Simulation summary

| Compound | Space group | Case | Theory | Remark | Principal ⁶⁹Ga hyperfine value (smallest in size) [MHz] | Principal ⁶⁹Ga hyperfine value (middle in size) [MHz] | Principal ⁶⁹Ga hyperfine value (largest in size) [MHz] |
|---|---|---|---|---|---|---|---|
| wurtzite GaN | P63mc | B on Ga's site next to Fe on Ga's site, charge +1, spin 3, about C1 symmetry, nucleus: Ga with 4 N at 1.93 to 1.95 Å, 5.5 Å from the atom with the most spin | DFT-HSE06 | a state with opposed spins is lower; not HSE06's ground state; the isotropic part lacks core polarization | -16.1 | -16.2 | -16.5 |
| gallium phosphide | - | Sn replacing P (SnP), charge +1, spin 1, about C3v symmetry, nucleus: Ga with 3 P at 2.32 to 2.34 Å and 1 Sn at 2.64 Å, 2.64 Å from the atom with the most spin, mean of 3 alike | DFT-HSE06 | the ground state is unsure; the isotropic part lacks core polarization | -25.2 | -25.4 | 45.7 |
| β-gallium oxide | C2/m | Tc dopant on a Ga site, charge +3, spin 1/2, on the Ga site with 4 O at a mean 1.84 Å, about Cs symmetry, nucleus: Ga with 6 O at 1.90 to 2.23 Å, 3.55 Å from the atom with the most spin, mean of 2 alike | DFT-HSE06 | the isotropic part lacks core polarization | 18.3 | 19.1 | 25.1 |
| gallium arsenide | - | Sn–vacancy defect pair (SnGa–VAs), charge +1, spin 1/2, about Cs symmetry, nucleus: Ga with 4 As at 2.45 to 2.46 Å, 4.13 Å from the atom with the most spin, mean of 2 alike | DFT-HSE06 | this charge is never the stable one; the isotropic part lacks core polarization | 109 | 111 | 128 |